tetragonal CaGdAlO4 (CALGO) in I4mm by r²SCAN -> shear modulus 111 GPa, Young modulus 276 GPa
monoclinic LiTiO(AsO4) (lithium titanyl arsenate) in P2_1/c, (100)-oriented surface, against: Si by r²SCAN+rVV10 -> E_vac − E_VBM (semilocal DFT) 7.99 eV, electron affinity Eea calculated with a semilocal XC functional 4.52 eV
monoclinic Cd3Hf4Mg5O16 in C2, gap: HSE06, wavelength: 589, thickness: 500 by an independent-particle absorption spectrum (r²SCAN+rVV10, shifted to HSE06's gap) -> calculated offset of the absorption edge above Eg 0.03 eV, RI at 589 nm 1.92, birefringence at 589 nm 0.009
orthorhombic Al2InSb3 in Cmc2_1 by r²SCAN -> ε∞ (r2SCAN) 10.98
tetragonal Au5Ca6Ni in P4/mmm by r²SCAN -> compression modulus 56 GPa
Rb2SnBr4 in Cmmm by r²SCAN+rVV10 -> E_f -1.5 eV/atom
monoclinic O9Si4Sr in P2_1 by HSE06 -> calculated minimum direct band gap 6.66 eV
(11-23)-oriented rhombohedral AlO6Y3 surface in R-3 by r²SCAN -> E_surf 1.3 J m-2